manganese gallium germanide (MnGaGe) [P4/nmm, #129], substitutional indium on the gallium site (In_Ga), 1 of 8 replaced
functional: r²SCAN
density of electronic states g(E) within roughly 0.4 eV on either side of the Fermi level: 0.433 states/eV per atom
DOS spin polarization near EF: -26.64 %
total spin moment per cell: 26.3 μ_B
largest on-site spin moment: 3.507 μ_B

Mg-Ag-Bi compound MgAg6Bi [P-6m2, #187], substitutional gold on the silver site (Au_Ag) (site 2 of 2), 1 of 18 replaced
functional: HSE06
density of electronic states g(E) within roughly 0.4 eV on either side of the Fermi level: 0.297 states/eV per atom

Mn-Ir-Co compound MnIr2Co [P4/mmm, #123], substitutional iron on the manganese site (Fe_Mn), 1 of 8 replaced
functional: BEEF-vdW
remark: doubtful
density of electronic states g(E) within roughly 0.4 eV on either side of the Fermi level: 1.209 states/eV per atom
DOS spin polarization near EF: 37.82 %
total spin moment per cell: 17.66 μ_B
largest on-site spin moment: 2.943 μ_B

Nb-W-Mo compound NbWMo14 [P4/mmm, #123]
functional: r2SCAN+SOC
density of electronic states g(E) within roughly 0.4 eV on either side of the Fermi level: 0.542 states/eV per atom

Zr3YC2S2 [P3m1, #156], substitutional phosphorus on the carbon site (P_C) (next to 6 Zr), 1 of 8 replaced
functional: HSEsol
density of electronic states g(E) within roughly 0.4 eV on either side of the Fermi level: 0.247 states/eV per atom

lanthanum palladium germanide (La2PdGe2) [C2/m, #12], substitutional platinum on the palladium site (Pt_Pd), 1 of 6 replaced
functional: HSE06
density of electronic states g(E) within roughly 0.4 eV on either side of the Fermi level: 0.413 states/eV per atom

Cd6S5Se [P2/m, #10]
functional: PBEsol
density of electronic states g(E) within roughly 0.4 eV on either side of the Fermi level: 0.208 states/eV per atom

Ta3Mo5 [Im-3m], neutral H interstitial, 32-atom cell
functional: r2SCAN+D3(BJ)+SOC
density of electronic states g(E) within roughly 0.4 eV on either side of the Fermi level: 0.512 states/eV per atom

Ti-Nb-V compound TiNbV4 [F-43m, #216]
functional: r²SCAN
density of electronic states g(E) within roughly 0.4 eV on either side of the Fermi level: 1.660 states/eV per atom

Sr-Ca-Ag compound Sr3CaAg4 [P4/mmm, #123], substitutional lead on the silver site (Pb_Ag), 1 of 16 replaced
functional: vdW-DF-cx
density of electronic states g(E) within roughly 0.4 eV on either side of the Fermi level: 0.645 states/eV per atom

La2AsSb [P6_3/mmc, #194], neutral missing antimony atom (v_Sb), calculated in a cell of 32 atoms
functional: rev-vdW-DF2
density of electronic states g(E) within roughly 0.4 eV on either side of the Fermi level: 0.423 states/eV per atom

Ba2PtZn3Ga4 [P-4m2], neutral Ga vacancy (site 2 of 3), 30-atom cell
functional: PBEsol
density of electronic states g(E) within roughly 0.4 eV on either side of the Fermi level: 0.498 states/eV per atom

Rh-Zn-Sn compound RhZnSn [F-43m, #216], neutral zinc self-interstitial (Zn_i), calculated in a cell of 24 atoms
functional: r2SCAN+SOC
density of electronic states g(E) within roughly 0.4 eV on either side of the Fermi level: 0.395 states/eV per atom

Y-Ru-Ga compound YRuGa [P-6m2, #187], neutral gallium-on-yttrium antisite (Ga_Y), calculated in a cell of 36 atoms
functional: r²SCAN
density of electronic states g(E) within roughly 0.4 eV on either side of the Fermi level: 0.597 states/eV per atom

strontium tin germanide (Sr2SnGe2) [P4/mbm, #127], neutral germanium-on-tin antisite (Ge_Sn), calculated in a cell of 30 atoms
functional: HSE06
remark: doubtful: the cell's symmetry or starting geometry may have kept it from a lower structure
density of electronic states g(E) within roughly 0.4 eV on either side of the Fermi level: 0.374 states/eV per atom

Ca-Pd-Bi compound CaPd6Bi [P4/mmm, #123]
functional: PBEsol
density of electronic states g(E) within roughly 0.4 eV on either side of the Fermi level: 0.553 states/eV per atom